Calculated properties

Q: What does PBEsol give for Ir4Bi3SbP4 in P1 (remark: doubtful: the gap is so narrow that the bands may be inverted)?
A: The hole mass (harmonic mean over directions) is 0.389 m_e.

Task: estimate the rev-vdW-DF2 result for fluorite-type PtAl2 in Fm-3m (remark: without LO-TO splitting).
Answer: top optical phonon 291 cm⁻¹

Task: estimate the HSE06 result for HfSnO4 in Pmn21.
Answer: calculated band gap 2.8 eV

Task: estimate the HSE12s result for CaAg5Mg in I-4m2.
Answer: density of states within about 0.2 eV of the Fermi level 0.339 states/eV per atom